NaTaSe2 (space group P-6m2); DFT-HSE06; calculated band gap 0.77 eV
PmAu₄Zn (space group F-43m); DFT-r2SCAN (remark: 4f levels left out); calculated band gap 0.00 eV
MgH(BH4) (space group I212121); DD-RSH-CAM; calculated band gap 7.44 eV
PdGa2S4 (space group I4/m); DFT-HSE06; calculated band gap 2.87 eV
Ba3MgMn2O6 (space group C2); DFT-HSE06; calculated band gap 2.54 eV
La₃Co₂Sn₇ (space group Cmmm); DFT-r2SCAN; calculated band gap 0.00 eV
2H-niobium diselenide (space group P6₃/mmc); optB86b-vdW; calculated band gap 0.00 eV; vs observed: band gap 0 eV (2H, a metal, no gap)
CsYS₂ (space group P6₃/mmc); r2SCAN+rVV10; calculated band gap 2.55 eV
ScTi₄C₄N (space group I4/m); DFT-r2SCAN; calculated band gap 0.00 eV
Ba₂Sn (space group Pnma); DFT-HSE06; calculated band gap 0.38 eV
LiBiPd₂O₄ (space group P4/nmm); DFT-r2SCAN; calculated band gap 0.60 eV
AgBiSe2 (space group P-3m1); HSE06 with spin-orbit coupling; calculated band gap 0.45 eV
Na₂Li₂SrP₂ (space group R-3m); DFT-HSE06; calculated band gap 1.79 eV
PbFCl-type yttrium oxychloride; DFT-HSE06; calculated band gap 6.41 eV
K₃VSe₄ (space group I-43m); DFT-PBE; calculated band gap 1.08 eV
Li4Hf2Se3S3 (space group P-62m); DFT-PBE; calculated band gap 0.25 eV
Li₃TcO₄ (space group I-42m); DFT-r2SCAN; calculated band gap 1.62 eV
Li₃TlO₂ (space group C2/m); r2SCANh; calculated band gap 1.56 eV
SrAs (space group P-62m); r2SCAN+rVV10; calculated band gap 0.32 eV
LiBeF3 (space group Pbca); r2SCAN0; calculated band gap 12.16 eV
Al₉O₃N₇ (space group R3m); DFT-r2SCAN; calculated band gap 2.11 eV
CoAsO₄ (space group P3₁21); r2SCAN+U; calculated band gap 1.75 eV
Li₂BeGeO₄ (space group Pc); an optimally tuned hybrid with spin-orbit coupling; calculated band gap 8.35 eV
ordered PdI₂.₅Br₀.₅ (space group Cc); DFT-HSE06; calculated band gap 0.50 eV